First-principles data

Within r2SCAN, ilmenite-type lithium tantalate is found to have a per-atom electron population of the occupied Ta(5d) states of 2.3, a tantalum 5d band centre (filled states only, valence band top at zero) of -3.20 eV, a per-atom electron population of the occupied O(2p) states of 4.9 and an oxygen 2p band centre (filled states only, valence band top at zero) of -1.78 eV. Within r2SCAN, NaSr4Sb3O12 (No. 14) is found to have an average Na Bader charge of 0.87 e, an average Sr Bader charge of 1.64 e, an average Sb Bader charge of 3.00 e and an average O Bader charge of -1.37 e.